| Compound | Space group | System | Functional | Remark | Surface energy [J/m2] |
|---|---|---|---|---|---|
| Ti2PdZn | I4/mmm | (100) surface, 3.8 Å film | DFT-PBEsol | - | 1.80 |
| Pb2O3 | Pnma | (001) surface, 8.8 Å film | HISS | doubtful: it includes the strain energy of another functional's geometry | 0.64 |
| tetragonal CsCdAs (100) surface | P4/nmm | thickness t = 11.5 Å | r2SCAN+rVV10 | - | 0.50 |
| trigonal Cs₂NaFeH₆ (112̄0) surface | P3̄m1 | thickness t = 12.3 Å | DFT-PBEsol | - | 0.21 |
| Zr2VN2 | C2/m | (110) surface, 8.2 Å film | MS-PBEl | doubtful: it includes the strain energy of another functional's geometry | 2.55 |
| monoclinic In₃Ga₂P₂As₃ (010) surface | Cm | thickness t = 8.2 Å | DFT (LDA) | doubtful: it includes the strain energy of another functional's geometry | 0.75 |
| monoclinic LiMgCl₂Br (001) surface | P2₁/m | thickness t = 9.0 Å | AM05 | - | 0.26 |
| trigonal SrRuFeO₆ (112̄0) surface | P312 | thickness t = 10.1 Å | DFT-PBEsol | doubtful: the cell isn't fully relaxed | 0.78 |